Simulation summary

* C<sub>2</sub>Hf<sub>3</sub>N<sub>2</sub>Ti in P4mm, (110) slab, 11.4 Å thick layer: DFT (PBEsol) density of states within about 0.2 eV of the Fermi level 0.227 states/eV per atom
* MoSi<sub>4</sub>W in P4/mmm: PW91 density of states within about 0.2 eV of the Fermi level 0.083 states/eV per atom
* In<sub>3</sub>La in Pm-3m, (111) slab, 5.4 Å thick layer: DFT (PBE) density of states within about 0.2 eV of the Fermi level 0.530 states/eV per atom
* MAX-phase CGaMo<sub>2</sub>, Sn<sub>Ga</sub>, +1.2% biaxial strain in the (0001) plane (indexed on the ordered cell), 12.5% Sn doping: DFT (PBEsol) lattice constant a 3.068 Å, lattice constant c 13.05 Å, mean distance from the doped site to its 12 nearest neighbours 2.943 Å, change in volume per atom 1.085 %
* C<sub>3</sub>Nb<sub>2</sub>Ta<sub>2</sub> in R3m, (11-20) slab, 6.2 Å thick layer: DFT (PBEsol) surface energy 3.61 J/m²
* sodium sulfide, (111)-oriented film, ~11 Å thick, outermost Na replaced by K: DFT (PBEsol) mean distance to the nearest neighbour 2.853 Å, height between the outermost atoms 10.21 Å, distance from a replaced site to the nearest atom of the rest of the film 2.972 Å
* In4P2AsSb in P1, Sn substituting for Sb, 1 in 4: DFT (PBEsol) substitution energy 0.77 eV
* Al<sub>5</sub>Ni<sub>2</sub> in C2/m, (110) slab, 10.6 Å thick layer: EAM (force field) surface energy 1.42 J/m²
* Cd<sub>2</sub>HgSeTe<sub>2</sub> in Imm2: PET-MAD-S 1.6+D3(BJ) (machine-learned potential) (remark: without LO-TO splitting) highest zone-center phonon 168 cm⁻¹
* CSi<sub>3</sub> in P3m1, neutral V<sub>Si</sub> (site 1 of 9), 36-atom simulation cell: DFT (r2SCAN) density of states within about 0.4 eV of the Fermi level 0.140 states/eV per atom
* C<sub>2</sub>MoTa in P-6m2, neutral H<sub>i</sub>, 36-atom supercell, elemental reference states: DFT (PBEsol) formation energy -0.25 eV
* rock-salt titanium carbide: DFT (PBEsol) density of states within about 0.4 eV of the Fermi level 0.159 states/eV per atom, shear modulus (Hill average) 191.2 GPa, Young's modulus (Hill average) 463.6 GPa, elastic constant C11 554.5 GPa, elastic constant C12 125.6 GPa, elastic constant C44 177.1 GPa; vs lab value: shear modulus = 184 GPa, Young's modulus = 451 GPa (NaCl type, 298 K), C11 = 500 GPa (NaCl structure), C12 = 113 GPa (NaCl structure), C44 = 178 GPa (single crystal, 298 K)
* Ge<sub>2</sub>N<sub>4</sub>Si in I-42d, neutral V<sub>N</sub>, 28-atom simulation cell: DFT (LDA) (remark: doubtful: the moment doesn't fit the electron count, so bands are partly filled on this k-mesh) net spin moment of the cell 0.617 μB, largest spin moment on one atom 0.173 μB
* Al<sub>2</sub>As<sub>3</sub>B in P3m1, neutral V<sub>Al</sub> (site 2 of 2), 24-atom supercell, elemental reference states: DFT (PBE) formation energy 2.97 eV
* CHf<sub>2</sub>N<sub>2</sub>Zr in Imm2: AM05 density of states within about 0.4 eV of the Fermi level 0.250 states/eV per atom
* alpha-SnSe in Pnma: DFT (r2SCAN) (remark: doubtful: it includes the strain energy of another functional's geometry) formation energy -0.44 eV per atom; vs lab value: formation enthalpy = -88.7 kJ/mol (298.15 K)
* Mo2S3Te in P21/m: LDA (VWN) calculated smallest direct gap 1.138 eV
* zinc-blende gallium nitride, Si<sub>Ga</sub>, 1 of 16 replaced: WC calculated widest gap near the Fermi level 1.629 eV, calculated gap between filled and empty levels 0.000 eV; vs lab value: undoped GaN (cubic, F-43m): band gap = 3.3 eV
* Ga<sub>4</sub>Nb<sub>3</sub>Ta<sub>3</sub> in Amm2: PET-OMat-S (machine-learned potential) bulk modulus 175 GPa
* VSn2S6 in C2/m: PBE+D3(BJ) magnetic moment 0.11 μB per atom
* zinc-blende cadmium selenide in F-43m, (110) slab, 10.8 Å thick layer: bond-order (force field) surface energy 0.75 J/m²
* InN<sub>2</sub>Sc in C2/m, (010) slab, 6.5 Å thick layer: vdW-DF2 (remark: doubtful: it includes the strain energy of another functional's geometry) surface energy 1.73 J/m²
* MnP-type iridium monosilicide in Pnma, (100) slab, 11.1 Å thick layer: DFT (PBEsol) mean distance to the nearest neighbour 2.388 Å, distance between the film's outermost nuclei 9.999 Å, shortest distance between two atoms 2.357 Å
* cubic boron arsenide in F-43m, (110) slab, 6.7 Å thick layer: PBE+D3(BJ) ionization energy 5.20 eV